First-principles data

Formula & System & Method & Remark & Lower bound on the orders of magnitude by which uptake is faster on Mo(110) than on Ta$_2$O$_5$ at 150 °C & Upper bound for the uptake rate on Mo(110) relative to that on Ta$_2$O$_5$, as log10, at 150 °C \\
\hline
bare Mo(110) versus amorphous Ta2O5 with 4.7 OH per nm² & initial uptake of bis(cyclopentadienyl)dihydridomolybdenum with no inhibitor, precursor at 10 Pa & transition-state theory on optB88-vdW//r2SCAN+rVV10 (no better than guessing on published processes) & r2SCAN+rVV10 missed its lab check on sticking probabilities; first steps on ideal surfaces, not a film's selectivity; one patch of a glass that a learned potential made; the limits are for a further step that takes 1 s or no time; the slab has a lower form; this approach missed its lab check on selectivity; uptake on Mo(110) may be too high; uptake on Ta2O5 may be too low & 0.0 & 4.3 \\